Crystal	Symmetry	Theory	Result	experiment
NaTl-type LiIn	-	optB86b-vdW	c33 37.7 GPa; c44 27.7 GPa; c66 27.7 GPa	C44 26.66 GPa (single crystal, 293 K, ultrasonic)
Cu3CdTi4O12	Im-3	r2SCANh	unit cell dimension a 7.364 Å	a = 7.384 Å (ceramic)